Computed values

Formula, Space group, Functional, Remark, Clamped-ion electro-optic coefficient r52 [pm/V], Clamped-ion electro-optic coefficient r41 [pm/V], Clamped-ion electro-optic coefficient r63 [pm/V]
MgMoTeO6, P21212, r2SCAN and r2SCAN+rVV10, signs depend on the cell's orientation, -1.23, -1.16, -0.91